Computed values

According to r²SCAN+rVV10, the reaction O-H* + MoO2Cl2 → O-MoO2Cl* + HCl at a full inhibitor layer of benzotriazole (bound by benzotriazole + OH* → C6H4N3* + H2O; 3.6 per nm²) on amorphous Al2O3 surface with an OH density of 7.2 nm⁻² (1.11 nm² cell) (remark: one patch of a glass that a learned potential made; the slab has a lower form) has a Bader charge of the reacting O atom at the transition state of -1.41 e, a Bader charge of the reacting H atom at the transition state of 0.46 e, a Bader charge of the reacting Mo atom at the transition state of 2.56 e and a Bader charge of the reacting Cl atom at the transition state of -0.57 e.
According to r²SCAN+rVV10, a 2-atom In cluster adsorbed on H-passivated Si(100)-2×1, one H bonded to every dimer atom (remark: this method missed its lab check; reactions weren't searched for, so a lower one may exist) has a ΔE (surface-bond-breaking vs lowest-energy intact configuration) of -0.41 eV.
According to HSE06 on r²SCAN+rVV10 geometries, monoclinic P21/c HfO2 with 6.25% cation-site Fe doping and 1.56% of O sites vacant for charge compensation (stress-free, one quasi-random Hf30Fe2O63 cell) (remark: not checked against measurements) has an energy of the highest filled state with respect to the polar Pca2_1 phase's, with the anions as the alignment reference of -0.02 eV and a lowest unoccupied level relative to that of the polar Pca21 phase, aligned at the anions of 0.02 eV.
At the PBEsol ΔSCF on r²SCAN+rVV10 geometries level, an S atom (in CH3S; bonded to C, and to 3 Mo of the surface) of reacted MeSH (split into CH3S (on Mo) and H (on Mo)) on Mo(110) surface with a 1/2 ML (2×1) oxygen overlayer in threefold sites (coverage 0.89 per nm²) (remark: its lab check passed, but had no case like this; other products may be lower) shows a S 2p3/2 core-electron binding energy (CEBE) from EF on a scale anchored to one measured line of 162.45 eV.
According to PBE0-D3(BJ)//ωB97X-D3(BJ), gaseous OsF2 (name: osmium difluoride) (remark: the triplet is spin-contaminated, so the true gap may differ much) has an electronic energy of the S = 1 state relative to the S = 2 state of 0.52 eV.
At the TASK level, V_Ga near the interface of pseudomorphic Al0.5Ga0.5N on GaN(0001) (6.0 Å into the Al0.5Ga0.5N from interface 2, the N face, (000-1), of GaN against Al0.5Ga0.5N, at a site bonded to 4 N) (remark: one site in one model; a nearby site is lower; a lower state of another sort isn't counted; the same calculation in HSE06 missed its lab check) shows an effective electron correlation energy, U_eff, of the defect in charge state -2 of 0.36 eV.
According to r²SCAN ΔSCF on r²SCAN+rVV10 geometries, a C atom (in a molecule with no bond to the surface; bonded to 3 H and C; 0.5 Å below the adsorbate-free surface's top heavy atom) of intact adsorbed GaEt3 on OH-terminated amorphous SiO2 (4.1 OH nm⁻²) (coverage 0.69 per nm²) (remark: not checked against measurements; one small patch, and a learned potential made the glass; the surface is metastable, as it has a lower form) has a ΔEB(C 1s) relative to C bound to 3 H and C in the free Ga(C2H5)3 molecule of -0.44 eV, an initial-state part of the C 1s shift (relative to C bonded to 3 H and C in gaseous GaEt3) of 0.46 eV and a final-state (screening) part of the C 1s shift (relative to C bonded to 3 H and C in gaseous GaEt3) of -0.90 eV.
At the DFT-r2SCAN level, a free-standing 0.95 nm diameter [100] nanowire of PtAl in P213 (24 atoms per repeat, as Al12Pt12) shows a broken-bond fraction of the ideal bulk-truncated structure (bulk bonds ≤ 3.12 Å) of 28 % and a fraction of undercoordinated atoms in the ideal bulk-cut structure of 75 %.